Computed values

1. the aqueous cleavage of the Si-Si bond of Si(SiH3)F2-SiH3 (a cluster model of silicon) by HO2⁻ (keeping its O-O bond), 3 further explicit waters, etchant at 1 mol/L, associative path: ωB97M-V/C-PCM//B3LYP-D4 (remark: this method missed its lab check) relative Gibbs energy of the pre-reactive complex (25 °C, separated reactants as zero) 11.5 kJ/mol, Gibbs free energy of the intermediate (adduct) relative to the separated reactants at 25 °C -58.7 kJ/mol, Gibbs energy of the second transition state relative to the separated reactants (Si-O forms, Si-Si breaks and H transfer, 25 °C) 6.0 kJ/mol, Gibbs free energy of the product complex relative to the separated reactants at 25 °C -163.8 kJ/mol
2. cleavage of the Hf–O bond by aqueous HF2⁻ in the Hf(OH)3-OHf(OH)3 cluster model of HfO2, no further explicit waters, etchant at 1 mol/L, a path on which the metal first binds the new group: r2SCAN-D4/SMD//B3LYP-D4 (remark: this method missed its lab check; includes the metal's uptake of water; the metal may hold too few waters; with so few waters the separated reactants lie too high, so the etchant seems too reactive; forms with a further bridge, which can be much lower, were left out) relative Gibbs energy of the pre-reactive complex (25 °C, separated reactants as zero) -6.6 kJ/mol, ΔG(INT1) at 25 °C relative to separated reactants (scissile bond intact, incoming non-water ligand coordinated to the metal) -62.0 kJ/mol, ΔG_TS2 relative to the free reactants (Hf-F bond forming, T = 25 °C) -38.0 kJ/mol, ΔG of the second intermediate vs. separated reactants (bond intact, new ligand other than H2O on the metal, 25 °C) -109.0 kJ/mol, ΔG(TS3, H transfer) vs. separated reactants at 25 °C -50.9 kJ/mol, G_rel of the 4th TS (Hf–O bond-breaking step, 25 °C, separated reactants as reference) -64.7 kJ/mol
3. H3O⁺-mediated Ti–O bond hydrolysis in TiF3–OTi(OH)3 (TiO2 cluster model) in aqueous solution, extra explicit H2O: 3, etchant: 1 mol/L, reaction type: hydrolysis: ωB97M-V/SMD//B3LYP-D4 (remark: this method missed its lab check; probably too high, as the hydronium must stay beside the bond; includes the metal's uptake of water; the metal may hold too few waters; forms with a further bridge, which can be much lower, were left out) relative Gibbs energy of the pre-reactive complex (25 °C, separated reactants as zero) -15.9 kJ/mol, ΔG‡ (Ti–O cleavage, 25 °C, vs. separated reactants) 41.5 kJ/mol, Gibbs free energy of the product complex relative to the separated reactants at 25 °C 35.2 kJ/mol
4. the aqueous cleavage of the Al-N bond of Al(OH)2(H2O)-NHAl(OH)2(H2O) (a cluster model of AlN) by H2O2 (keeping its O-O bond), 3 further explicit waters, etchant at 1 mol/L, a path on which the metal first binds the new group: DLPNO-CCSD(T)/CBS//B3LYP-D4 plus ωB97M-V/SMD solvation (remark: this method missed its lab check; includes the metal's uptake of water; the metal may hold too few waters; forms with a further bridge, which can be much lower, were left out) relative Gibbs energy of the pre-reactive complex (25 °C, separated reactants as zero) 5.5 kJ/mol, free energy of the Al–O bond-forming transition state TS1 relative to the isolated reactants at 25 °C 25.4 kJ/mol, ΔG(INT1) at 25 °C relative to separated reactants (scissile bond intact, incoming non-water ligand coordinated to the metal) 16.7 kJ/mol, Gibbs energy ΔG at 25 °C of transition state 2 (2 hydrogen transfers) referenced to infinitely separated reactants 27.7 kJ/mol, ΔG of the second intermediate vs. separated reactants (bond intact, new ligand other than H2O on the metal, 25 °C) 16.2 kJ/mol, ΔG(TS3, Al–N cleavage + H transfer) vs. separated reactants at 25 °C 62.1 kJ/mol